Calculated properties

Mg2RhGa (space group Fm-3m) | r2SCAN+rVV10 | bulk modulus: 95 GPa
GaTiV2N2 (space group P63/mmc), compare: mixture | DFT-LDA | volume in the local-density approximation: 10.37 A^3/atom | LDA formation energy: -1.392 eV atom⁻¹ | maximum atomic moment m_max within the LDA: 0.00 μB
Cs3Ba7N (space group P4/mbm) | DFT (PBEsol) | E_form: 0.02 eV atom⁻¹
Be6BPO4N4 (space group P-42m) | r2SCAN+rVV10 | magnetic moment: 0.00 μ_B/atom
NaCu4O5 (space group I4/m), no spin | r2SCAN meta-GGA | volume per atom: 10.2 A^3/atom
ZnAlSe2 (space group P-3m1), (0001) facet | r2SCAN+rVV10 | specific surface energy: 0.12 J m-2
Rh9As8 (space group Fm-3m) | r2SCAN+rVV10 | E_form: -0.30 eV atom⁻¹
Ni2HfGa (space group P63/mmc) | r2SCAN meta-GGA | magnetic moment: 0.00 μ_B/atom